formula & space group & method & remark & DOS near E$_{F}$ (about ±0.4 eV) [states/eV per atom] \\
\hline
tetragonal In$_{2}$SbBi & P4mm, No. 99 & PBE+D3(BJ) & doubtful & 0.280 \\